Calculated properties

ordered W$_{0.6}$Mo$_{0.4}$ (Fmmm), under uniaxial strain of +0.75% in the [001] direction
functional: DFT (r2SCAN)
atomic volume: 16 Å3/atom

Ti2Nb2B3 (R-3m), on the lattice of Ti2Nb2C3
functional: DFT-PBEsol
D(E) averaged from about 0.2 eV below to about 0.2 eV above E$_F$: 0.713 states/eV per atom

Ag$_2$CuF$_4$ (Cmce)
functional: DFT (r2SCAN)
theoretical energy band gap: 1.2 eV

YTaO$_4$ (Cmc2$_1$), same cell size and shape as BiTaO$_4$
functional: hybrid DFT (HSE06)
theoretical energy band gap: 4.9 eV
experiment: unstrained YTaO4 (phase not stated): optical gap 5.1 eV (absorbance spectrum)